Computed values

Calculations on Mg$_{7}$PbS$_{6}$Se$_{2}$ (space group #156) with GGA-PBEsol yield a mean electron effective mass of 1.24 m_e.
Calculations on Pb2Cd2SSe3 (space group Cm) (at 3 GPa) with r²SCAN (remark: doubtful) yield a mean electron effective mass of 0.21 m_e.
With r²SCAN, we obtain for Mg2Zn3S5 (space group Imm2) (+1% uniaxial strain along [010], other dimensions held) a mean electron effective mass of 0.23 m_e.
Calculations on CO (space group #62) with r²SCAN+D3(BJ) yield a mean electron effective mass of 1.38 m_e.
Calculations on C7H9NO2Se (space group P1) with rVV10 yield a mean electron effective mass of 1.24 m_e.
With AM05, we obtain for SnTiZrPb$_{3}$O$_{9}$ (space group #8) (under biaxial strain of -1.5% in the (010) plane, other dimensions fixed) a mean electron effective mass of 0.34 m_e.
With r²SCAN, we obtain for FrAg2CuTe2 (space group C2/m) (remark: doubtful: it relaxed to a cell whose proportions differ from the given one's by over 8%) a mean electron effective mass of 0.41 m_e.
Calculations on Al<sub>2</sub>InGaSe<sub>2</sub>S<sub>2</sub> (space group P1) with r²SCAN+D3(BJ) yield a mean electron effective mass of 0.54 m_e.
Calculations on MgAg<sub>2</sub>SiTe<sub>4</sub> (space group I-42m) (uniaxial strain ∥ [110]: -0.5%) with DFT-LDA yield a mean electron effective mass of 0.09 m_e.
With r²SCAN, we obtain for Mg6Se5S (space group P-62m) a mean electron effective mass of 0.38 m_e.
With vdW-DF3-opt1, we obtain for C6H16O4P2 (space group P-1) a mean electron effective mass of 1.13 m_e.
Calculations on Al$_{2}$Si$_{4}$S$_{11}$ (space group #2) with HSE06+D3 yield a mean electron effective mass of 1.38 m_e.
Calculations on LuSeO$_{3}$F (space group #2) ((001) plane strained biaxially by -0.5%) with r²SCAN (remark: doubtful) yield a mean electron effective mass of 1.95 m_e.
Calculations on C$_{10}$H$_{6}$P$_{4}$O$_{4}$ (space group #69) with HSE06+D3(BJ) yield a mean electron effective mass of 0.21 m_e.
Calculations on ZrPbO$_{3}$ (space group #38) (+1.5% shear deformation between [100] and [010]) with GGA-PBEsol yield a mean electron effective mass of 0.34 m_e.
Calculations on TaLuO$_{4}$ (space group #36) (+2% uniaxial strain parallel to [001]) with LAK yield a mean electron effective mass of 1.64 m_e.
Calculations on Ga3N2P (space group Cmc21) with r²SCAN yield a mean electron effective mass of 0.16 m_e.
With rVV10, we obtain for C$_{7}$H$_{6}$N$_{4}$O (space group #2) (remark: doubtful) a mean electron effective mass of 5.94 m_e.
Calculations on Zn$_{3}$SeTe$_{2}$ (space group #21) ((001) plane strained biaxially by -1.5%) with HSE yield a mean electron effective mass of 0.10 m_e.
With r²SCAN+rVV10, we obtain for Zr$_{3}$Ca$_{4}$O$_{10}$ (space group #139) (P = 2 GPa) a mean electron effective mass of 0.54 m_e.
With r²SCAN, we obtain for AlGeTaO6 (space group #102) (+1% axial strain in the [001] direction) a mean electron effective mass of 0.75 m_e.
Calculations on Al$_{3}$B$_{2}$Sb$_{5}$ (space group #119) with TASK yield a mean electron effective mass of 0.26 m_e.
With optB88-vdW, we obtain for Ca$_{3}$SrO$_{12}$ (space group #5) a mean electron effective mass of 1.51 m_e.
Calculations on NiRbO$_{6}$I (space group #149) (P = 3 GPa) with PBEsol+U yield a mean electron effective mass of 2.59 m_e.